crystal	case	method	remark	result
WO3(001) (monoclinic phase, bare surface)	etch step *OH + *OH → *O + H2O(g) (H2O forming from OH and a neighbouring OH; once the site has reacted with 2 HBr), 1.08 nm² cell	rev-vdW-DF2//r2SCAN+rVV10	not checked against measurements; the initial surface may have a lower form	reaction energy (to the separated products) 0.50 eV; reaction energy (to the adsorbed products, before desorption) -0.20 eV
amorphous In-Ga-Zn-O (In:Ga:Zn = 1:3:6)	Ga atom (neighbours O at 1.80, 1.81, 1.85 and 1.86 Å; nearest metal Zn at 2.97 Å; 2.17 Å from the defect) at interstitial H (charge +1; as a hydroxyl; nearest metals Ga at 2.2 Å, Zn at 2.3 Å, Zn at 2.3 Å, Zn at 2.7 Å and Zn at 2.8 Å)	LAK on r2SCAN geometries	such values missed their lab check; a learned potential made the glass; includes a lasting rearrangement of the glass	quadrupole coupling C_Q of ⁷¹Ga 9.9 MHz; field-gradient asymmetry η 0.76